K3Rh3Te5Se (space group Cm, No. 8)
functional: rev-vdW-DF2
theoretical bandgap: 0.6 eV

In8SnPb (space group C2/m), -0.8% biaxial strain in the (010) plane
functional: HSE12s
theoretical bandgap: 0.0 eV

WAlO4 (space group Cmmm), +1.2% biaxial strain in the (010) plane
functional: DFT-LDA
theoretical bandgap: 0.0 eV

AlGa2As2Sb (space group P3m1, No. 156)
functional: WC
theoretical bandgap: 0.0 eV

Mg2HgZn5Se8 (space group P3m1, No. 156), -1.5% uniaxial strain along [11-20]
functional: vdW-DF-cx
theoretical bandgap: 0.6 eV

cubic Na3Sb (space group Fm-3m, No. 225), -1% uniaxial strain along [001]
functional: vdW-DF3-opt1
theoretical bandgap: 0.5 eV
experimental value: Na3Sb (hexagonal, Na3As type, P63/mmc): band gap = 1.1 eV (n-type)

Li2RhGa (space group F-43m, No. 216)
functional: r²SCAN
theoretical bandgap: 0.0 eV

NbRhCoNi3 (space group R3m, No. 160)
functional: r²SCAN
remark: not the ground state
theoretical bandgap: 0.0 eV

TlInTe2 (space group I-4m2, No. 119), on the lattice of CsInTe2
functional: GW (G₀W₀@HSE06)
theoretical bandgap: 1.3 eV
experimental value: unstrained TlInTe2 (I4/mcm): band gap = 0.86 eV (indirect)

Ga6Se5S (space group P3m1), +0.8% uniaxial strain along [1-100]
functional: r²SCAN+D3(BJ)
theoretical bandgap: 1.4 eV

CsRb2InCl6 (space group R3, No. 146)
functional: HSE
theoretical bandgap: 5.2 eV

Bi2O2S (space group P-3m1, No. 164)
functional: HSE
theoretical bandgap: 2.4 eV